First-principles data

Calculations on the (103) facet of intermetallic YPt5Al2 in No. 139 (outermost layer a half-occupied layer of Y, subsurface Pt) with r²SCAN yield an outer atoms move out from slab middle (Y) of -0.15 Å. With r²SCAN, we obtain for the (02-21) facet of silver copper oxide (Ag3CuO2) in No. 166 (outermost layer O, subsurface Ag3Cu) an outer atoms move out from slab middle (O) of -0.11 Å. With r²SCAN, we obtain for the (110) surface of NaInW2O8 in P2/c (ending in half a plane of O over half a plane of O, WO, In, half a plane of O and 2 O) an outer atoms move out from slab middle (O) of 0.04 Å. With r²SCAN, we obtain for the (110) facet of vanadium silicide (V6Si5) in No. 72 (outermost layer Si, subsurface Si and Si) an outer atoms move out from slab middle (Si) of -0.02 Å. With r²SCAN, we obtain for the (0001) facet of barium hafnium vanadium oxide (BaHfV2O8) in No. 164 (outermost layer a half-occupied layer of Ba, subsurface O) an outer atoms move out from slab middle (Ba) of -0.29 Å. With r2SCAN+rVV10, we obtain for the (010) facet of barium bismuth oxide (Ba6Bi3O) in No. 36 (outermost layer 2 Ba, subsurface Ba) an outer atoms move out from slab middle (Ba) of -0.25 Å. With r2SCAN+rVV10, we obtain for the (11-20) surface of MgHgSeS in R3m (ending in MgHgSeS over MgHgSeS) an outer atoms move out from slab middle (Mg) of -0.65 Å, an outer atoms move out from slab middle (Hg) of -0.30 Å, an outer atoms move out from slab middle (Se) of 0.47 Å and an outer atoms move out from slab middle (S) of -0.18 Å. With r²SCAN, we obtain for the (101) facet of intermetallic ZrRh4Zn2Ga in No. 123 (outermost layer a half-occupied layer of Zn, subsurface Rh) an outer atoms move out from slab middle (Zn) of -0.12 Å. With r2SCAN+rVV10, we obtain for the (001) surface of Cd2Sn2As3P in C2 (ending in half a plane of As over Cd) an outer atoms move out from slab middle (As) of -0.28 Å. With r²SCAN, we obtain for the (20-1) surface of Sr2Ru2Ge2N in C2/m (ending in Ge over Ru) an outer atoms move out from slab middle (Ge) of 0.19 Å. With r²SCAN, we obtain for the (001) surface of Cs2Li2GeO4 in P-1 (ending in Cs over O) an outer atoms move out from slab middle (Cs) of -0.18 Å. Calculations on the (10-11) surface of KLuS2 in R-3m (ending in half a plane of K over S) with r²SCAN yield an outer atoms move out from slab middle (K) of 0.19 Å.